First-principles data

Task: estimate the r2SCAN+rVV10 result for CdC2O2N2H6I2 in P-1, triclinic.
Answer: N–H nearest-neighbor distance 1.01 angstrom, C–H nearest-neighbor distance 1.10 angstrom, C–O nearest-neighbor distance 1.25 angstrom, Cd–O nearest-neighbor distance 2.35 angstrom and H–I nearest-neighbor distance 2.91 angstrom